Computed values

Crystal & Space group & Case & Functional & Remark & Result \\
\hline
wurtzite GaN & P6_3mc & nearest-neighbor Ge_{Ga}–Li_{Ga} pair, most stable geometry for each charge state & HSE06 & not checked against measurements & minimum principal component of the elastic dipole tensor, charge state -1, Fermi level at the valence band maximum (positive for expansion) -1.4 eV; intermediate principal value of the force dipole tensor (elastic dipole, positive for dilation of the crystal) in the -1 charge state, EF at the valence band top -1.1 eV; largest principal value of the elastic dipole tensor in charge state -1 with the Fermi level at the VBM (positive for lattice expansion) 0.6 eV \\
rutile GeO2 & P42/mnm & interstitial Pd, in the lowest form on its migration path & r²SCAN & a rival form or path lies close; not checked against measurements & lowest eigenvalue of the elastic dipole tensor in charge state 0 (positive for lattice expansion) 26.8 eV; middle principal value of the elastic dipole tensor Pij at q = 0 (positive = expands the crystal) 28.4 eV; maximum eigenvalue of the elastic dipole tensor Pij for q = 0 (positive = expansive) 38.7 eV \\
monoclinic HfO2 & P21/c & Ba on Hf's site next to F on O's site, in its lowest form at each charge & HSE06 & not checked against measurements & minimum principal component of the elastic dipole tensor, charge state -3, Fermi level at the valence band maximum (positive for expansion) 20.0 eV; intermediate principal value of the force dipole tensor (elastic dipole, positive for dilation of the crystal) in the -3 charge state, EF at the valence band top 25.9 eV; largest principal value of the elastic dipole tensor in charge state -3 with the Fermi level at the VBM (positive for lattice expansion) 34.1 eV \\
wurtzite AlN & P6_3mc & nearest-neighbor Ca_{Al}–Mg_{Al} pair, most stable geometry for each charge state & DD-r2SCAN & the spin is unsure; not checked against measurements & minimum principal component of the elastic dipole tensor, charge state +1, Fermi level at the valence band maximum (positive for expansion) 21.5 eV; intermediate principal value of the force dipole tensor (elastic dipole, positive for dilation of the crystal) in the +1 charge state, EF at the valence band top 23.2 eV; largest principal value of the elastic dipole tensor in charge state +1 with the Fermi level at the VBM (positive for lattice expansion) 25.1 eV \\
c-BN & - & Hf_{i} center, at the global minimum of its migration energy profile & HSE06 & not checked against measurements & minimum principal component of the elastic dipole tensor, charge state +4, Fermi level at the valence band maximum (positive for expansion) 60.3 eV; intermediate principal value of the force dipole tensor (elastic dipole, positive for dilation of the crystal) in the +4 charge state, EF at the valence band top 62.1 eV; largest principal value of the elastic dipole tensor in charge state +4 with the Fermi level at the VBM (positive for lattice expansion) 62.1 eV \\
wurtzite ZnO & P6_3mc & nearest-neighbor Na_{Zn}–Na_{Zn} pair, most stable geometry for each charge state & HSEsol & the pair may not be bound; not checked against measurements & minimum principal component of the elastic dipole tensor, charge state -2, Fermi level at the valence band maximum (positive for expansion) 8.4 eV; intermediate principal value of the force dipole tensor (elastic dipole, positive for dilation of the crystal) in the -2 charge state, EF at the valence band top 10.4 eV; largest principal value of the elastic dipole tensor in charge state -2 with the Fermi level at the VBM (positive for lattice expansion) 10.4 eV \\
α-quartz SiO2 & - & nearest-neighbor N_{O}–N_{O} pair, most stable geometry for each charge state & DD-r2SCAN & the supercell may bias an open shell's anisotropy; depends on the cell's size; not checked against measurements & minimum principal component of the elastic dipole tensor, charge state +1, Fermi level at the valence band maximum (positive for expansion) -15.0 eV; intermediate principal value of the force dipole tensor (elastic dipole, positive for dilation of the crystal) in the +1 charge state, EF at the valence band top -7.8 eV; largest principal value of the elastic dipole tensor in charge state +1 with the Fermi level at the VBM (positive for lattice expansion) 2.6 eV \\
α-Al2O3 & R-3c & nearest-neighbor Hf_{Al}–Zr_{Al} pair, most stable geometry for each charge state & DD-r2SCAN & not checked against measurements & lowest eigenvalue of the elastic dipole tensor in charge state 0 (positive for lattice expansion) 28.1 eV; middle principal value of the elastic dipole tensor Pij at q = 0 (positive = expands the crystal) 45.0 eV; maximum eigenvalue of the elastic dipole tensor Pij for q = 0 (positive = expansive) 45.0 eV \\
rutile SnO2 & P42/mnm & Rh on Sn's site, in its lowest form at each charge & DD-r2SCAN & not checked against measurements & minimum principal component of the elastic dipole tensor, charge state -1, Fermi level at the valence band maximum (positive for expansion) -3.3 eV; intermediate principal value of the force dipole tensor (elastic dipole, positive for dilation of the crystal) in the -1 charge state, EF at the valence band top -2.9 eV; largest principal value of the elastic dipole tensor in charge state -1 with the Fermi level at the VBM (positive for lattice expansion) -1.5 eV \\
baddeleyite (ZrO2) & - & nearest-neighbor Al_{Zr}–Ga_{Zr} pair, most stable geometry for each charge state & DD-r2SCAN & not checked against measurements & minimum principal component of the elastic dipole tensor, charge state -2, Fermi level at the valence band maximum (positive for expansion) -19.9 eV; intermediate principal value of the force dipole tensor (elastic dipole, positive for dilation of the crystal) in the -2 charge state, EF at the valence band top -3.0 eV; largest principal value of the elastic dipole tensor in charge state -2 with the Fermi level at the VBM (positive for lattice expansion) -0.5 eV \\
α-BeO & - & nearest-neighbor Li_{Be}–V_{O} pair, most stable geometry for each charge state & r²SCAN & not checked against measurements & minimum principal component of the elastic dipole tensor, charge state +1, Fermi level at the valence band maximum (positive for expansion) 6.5 eV; intermediate principal value of the force dipole tensor (elastic dipole, positive for dilation of the crystal) in the +1 charge state, EF at the valence band top 10.3 eV; largest principal value of the elastic dipole tensor in charge state +1 with the Fermi level at the VBM (positive for lattice expansion) 13.0 eV \\
diamond cubic Si & Fd-3m & Pt on Si's site next to Te on Si's site, in its lowest form at each charge & HSE06 & - & minimum principal component of the elastic dipole tensor, charge state +1, Fermi level at the valence band maximum (positive for expansion) -1.2 eV; intermediate principal value of the force dipole tensor (elastic dipole, positive for dilation of the crystal) in the +1 charge state, EF at the valence band top 6.7 eV; largest principal value of the elastic dipole tensor in charge state +1 with the Fermi level at the VBM (positive for lattice expansion) 15.0 eV \\